Relaxed structures from a DFT study of these cases:
- Mo(CO)6 adsorbed on a full inhibitor layer of trimethoxy(phenyl)silane (bound by SiPh(OMe)3 → SiC9H13O3* + ½ H2; 1.3 per nm²) on bare W(110)
- the reaction [C3H9O3Si]* + Mo(CO)6 → [C3H9O3Si]Mo(CO)5* + CO at a full inhibitor layer of trimethoxy(phenyl)silane (bound by SiPh(OMe)3 → SiC9H13O3* + ½ H2; 1.3 per nm²) on bare W(110)
- the reaction Mo(CO)6 → Mo(CO)5* + CO* at a full inhibitor layer of trimethoxy(phenyl)silane (bound by SiPh(OMe)3 → SiC9H13O3* + ½ H2; 1.3 per nm²) on bare W(110)
- Mo(CO)6 adsorbed on a full inhibitor layer of trimethoxy(phenyl)silane (bound by SiPh(OMe)3 → SiC9H13O3* + ½ H2; 1.3 per nm²), less one molecule per cell, on bare W(110)
- the reaction Mo(CO)6 → Mo(CO)5* + CO* at a full inhibitor layer of trimethoxy(phenyl)silane (bound by SiPh(OMe)3 → SiC9H13O3* + ½ H2; 1.3 per nm²), less one molecule per cell, on bare W(110)

They can include metastable forms and reference structures, such as a clean host or a free molecule. Learned potentials proposed many of the starting structures, and made any amorphous part.

A slab (C15H13MoO9SiW84), relaxed in r2SCAN+rVV10 with the first 42 atoms held:
123
Lattice="12.9382 0 0 -5.9863 11.47 0 0 0 27.5" pbc="T T F"
W 3.862 0.273 6
W 11.586 0.819 6
W 6.373 1.365 6
W 1.159 1.912 6
W 8.883 2.458 6
W 3.669 3.004 6
W -1.545 3.55 6
W 6.179 4.096 6
W 0.965 4.643 6
W 8.69 5.189 6
W 3.476 5.735 6
W -1.738 6.281 6
W 5.986 6.827 6
W 0.772 7.374 6
W 8.497 7.92 6
W 3.283 8.466 6
W -1.931 9.012 6
W 5.793 9.558 6
W 0.579 10.104 6
W -4.635 10.651 6
W 3.09 11.197 6
W 0 0 8.235
W 7.724 0.546 8.235
W 2.51 1.092 8.235
W 10.235 1.639 8.235
W 5.021 2.185 8.235
W -0.193 2.731 8.235
W 7.531 3.277 8.235
W 2.317 3.823 8.235
W 10.042 4.37 8.235
W 4.828 4.916 8.235
W -0.386 5.462 8.235
W 7.338 6.008 8.235
W 2.124 6.554 8.235
W -3.09 7.101 8.235
W 4.635 7.647 8.235
W -0.579 8.193 8.235
W 7.145 8.739 8.235
W 1.931 9.285 8.235
W -3.283 9.832 8.235
W 4.441 10.378 8.235
W -0.772 10.924 8.235
W 0.992 4.63 10.443
W -1.698 6.279 10.443
W 8.475 7.944 10.441
W 5.767 9.58 10.437
W 3.867 0.25 10.457
W 11.585 0.835 10.474
W 6.373 1.373 10.483
W 1.159 1.895 10.453
W 8.889 2.479 10.479
W 3.693 2.999 10.477
W -1.546 3.561 10.462
W 6.194 4.113 10.481
W 8.697 5.197 10.484
W 3.471 5.714 10.489
W 5.974 6.819 10.488
W 0.773 7.364 10.475
W 3.262 8.452 10.481
W -1.929 9.014 10.526
W 0.584 10.081 10.484
W -4.643 10.655 10.477
W 3.084 11.212 10.47
W 7.762 0.574 12.636
W 2.524 1.089 12.633
W 10.241 1.646 12.639
W 5.043 2.231 12.606
W -0.146 2.688 12.644
W 7.567 3.344 12.64
W -0.348 5.455 12.583
W -3.141 7.069 12.577
W 4.578 7.681 12.564
W 7.099 8.782 12.629
W 1.916 9.306 12.613
W 4.429 10.409 12.617
W 2.34 3.844 12.721
W 10.067 4.334 12.701
W 7.296 6.016 12.713
W 2.107 6.55 12.725
W -0.723 10.986 12.681
W 6.912 11.39 12.73
W 4.837 4.953 12.765
W -0.578 8.179 12.83
W -3.291 9.807 12.768
C -1.58 6.593 14.011
C 8.532 7.877 14.02
C 0.74 1.086 14.342
O -1.575 5.233 14.292
C -1.624 9.87 14.259
O 7.285 7.488 14.382
C 2.159 1.025 14.763
C 0.029 2.297 14.8
C 2.912 2.25 14.785
O -0.959 10.869 14.763
C 0.772 3.511 14.889
C 2.223 3.542 14.909
O 4.679 5.014 15.002
O 2.275 6.417 14.983
H 3.943 2.199 15.149
H 0.251 4.395 15.245
Mo -2.566 8.159 15.172
H 2.562 0.155 15.268
H -0.935 2.222 15.29
H 1.43 8.232 15.426
Si 3.082 5.031 15.478
H 6.431 4.093 15.586
H 3.184 8.141 15.729
H 6.379 5.861 15.829
C 2.235 7.609 15.815
C 5.817 4.933 15.911
C -3.153 6.533 16.255
C -3.893 9.225 16.274
C -1.17 8.508 16.603
H 2.04 7.328 16.847
H 5.447 4.788 16.922
O 9.466 5.626 16.877
O -4.704 9.76 16.883
O 3.188 5.156 17.103
O -0.415 8.728 17.438
H 1.808 3.729 17.737
H 1.287 5.42 17.922
C 2.144 4.74 17.98
H 2.536 4.754 18.995
